* α-cristobalite SiO2(101) surface with 4.9 single silanol groups per nm², surface O atom (bonded to Si, and to Y of the adsorbate; accepting an H bond from O; 0.3 Å below the adsorbate-free surface's top heavy atom) beside the adsorbed product of the step O-H* + Y(MeCp)3 → O-Y(MeCp)2* + MeCpH, coverage 0.61 per nm²: r2SCAN ΔSCF on r2SCAN+rVV10 geometries (remark: its lab check passed, but had no case like this; the product may have lower forms) O 1s BE (vs. E_vac of the adsorbate-free surface, one-point calibration to experiment) 535.76 eV, O 1s relative binding energy (substrate line set to zero) -2.21 eV, initial-state contribution to the O 1s core-level shift relative to the substrate peak -1.47 eV, O 1s final-state shift vs. the substrate line -0.74 eV